## Ni2PdY8 (#12)
r²SCAN results
formation enthalpy: -0.26 eV/atom

## Ag2CuF6H (#31)
r²SCAN+U results
formation enthalpy: -1.50 eV/atom

## Li7(NH)3(NH2) (Pna21)
r²SCAN results
formation enthalpy: -0.57 eV/atom

## TaNb14Pt (Cmmm)
r²SCAN results
formation enthalpy: -0.11 eV/atom

## P3Sc5 (#193)
r²SCAN results
formation enthalpy: -1.32 eV/atom

## AgCuNa4P2 (#12)
r²SCAN results
formation enthalpy: -0.45 eV/atom

## AuCuF4 (#2)
r²SCAN results
formation enthalpy: -1.35 eV/atom

## C8H7Cl2N3S (#2)
r²SCAN+rVV10 results
formation enthalpy: -0.04 eV/atom

## K2Sc2Se6U (#12)
r²SCAN+rVV10 results
formation enthalpy: -1.79 eV/atom

## Nb5OPt3 (#193)
r²SCAN results
formation enthalpy: -0.96 eV/atom

## Br3KSr (#148)
r²SCAN+rVV10 results
formation enthalpy: -2.22 eV/atom

## Sb(SH)S (Pnma)
r²SCAN+rVV10 results
formation enthalpy: -0.28 eV/atom

## Br6KPuRb2 (#14)
r²SCAN+rVV10 results
formation enthalpy: -1.99 eV/atom

## Ba2Bi2Cd (#36)
r²SCAN+rVV10 results
formation enthalpy: -0.95 eV/atom

## Cu2K6O5 (#12)
r²SCAN+U results
formation enthalpy: -1.20 eV/atom

## CrF2SeSn (#123)
r²SCAN results
formation enthalpy: -1.65 eV/atom

## LiNpSe2 (#166)
r²SCAN results
formation enthalpy: -1.75 eV/atom

## La2AgAu (Pm)
r²SCAN results
formation enthalpy: -0.58 eV/atom

## Tl2Hg2PaI6 (C2/m)
r²SCAN+rVV10 results
formation enthalpy: -0.71 eV/atom

## Ce3Rh2 (#148)
r²SCAN results
formation enthalpy: -0.63 eV/atom

## CrHf2Na2Te6 (#12)
r²SCAN+rVV10 results
formation enthalpy: -0.90 eV/atom

## Be8Fr6O11 (#2)
r²SCAN results
formation enthalpy: -2.29 eV/atom

## LuZn12 (#139)
r²SCAN results
formation enthalpy: -0.18 eV/atom

## La3Pd2Zn4 (#12)
r²SCAN results
formation enthalpy: -0.59 eV/atom